otherwise H-covered Si(001)-2×1, strained by −1.5% in its plane, reaction Cl* + H* → HCl(g) (recombinative desorption; both atoms leave one Si atom) with both atoms from the first of two neighbouring top atoms that aren't dimerised (SiH-Cl and SiH-H), 2.29 nm² cell
functional: r2SCAN+rVV10
zero-point correction to the activation barrier: -0.12 eV
zero-point correction to the reaction energy (to the separated products): -0.08 eV

clean Si(001)-2×1, with its top layer of Ge, reaction SiH4(g) → SiH3* + H* (dissociative adsorption) at the two atoms of one dimer (bare Ge and bare Ge), 2.36 nm² cell
functional: r2SCAN+rVV10
zero-point correction to the activation barrier (from the adsorbed state): -0.04 eV
zero-point correction to the transition-state energy (relative to the separated reactants): -0.01 eV
zero-point correction to the adsorption energy before reaction: 0.03 eV
zero-point correction to the reaction energy (from the separated reactants to the product): 0.04 eV

slab of Ge(111) whose top-layer atoms are each capped with one H, etch step (*Ge)3GeF + HF(g) → (*Ge)2GeF2 + *GeH (HF breaking the Ge-Ge back bond), 1.25 nm² cell
functional: r2SCAN+rVV10
zero-point correction to the activation barrier (from the adsorbed state): -0.15 eV
zero-point correction to the transition-state energy (relative to the separated reactants): -0.07 eV
zero-point correction to the adsorption energy before reaction: 0.08 eV
zero-point correction to the reaction energy (from the separated reactants to the product): 0.01 eV

α-cristobalite SiO2(101) with 4.9 F per nm², etch step (*O)2SiF2 + HF(g) → (*O)SiF3 + *OH (HF breaking the Si-O back bond; once the site has reacted with 1 HF), 1.63 nm² cell
functional: r2SCAN+rVV10
zero-point correction to the activation barrier (from the adsorbed state): -0.05 eV
zero-point correction to the transition-state energy (relative to the separated reactants): 0.01 eV
zero-point correction to the adsorption energy before reaction: 0.06 eV
zero-point correction to the reaction energy (from the separated reactants to the product): 0.10 eV

β-Si3N4(0001) with a mixed termination of 6.0 OH nm⁻² and 6.0 NH nm⁻², etch step (*N)2(*NH)Si(OH) + HF(g) + HF(g) → (*N)2SiF(OH)···*NH2 + HF(g) (HF adding across the Si-N back bond (to *NH), with a second HF as the proton's relay), 1.50 nm² cell
functional: r2SCAN+rVV10
remark: the surface is metastable, as it has a lower form
zero-point correction to the activation barrier (from the adsorbed state): 0.04 eV
zero-point correction to the transition-state energy (relative to the separated reactants): 0.20 eV
zero-point correction to the co-adsorption energy of both molecules before reaction: 0.16 eV
zero-point correction to the reaction energy (from the separated reactants to the separated products): 0.16 eV